Task: estimate the r2SCAN meta-GGA result for MoW<sub>11</sub>O<sub>36</sub> (space group Pmmm, orthorhombic).
Answer: nearest neighbours (Mo–O) 1.90 Å and nearest neighbours (W–O) 1.90 Å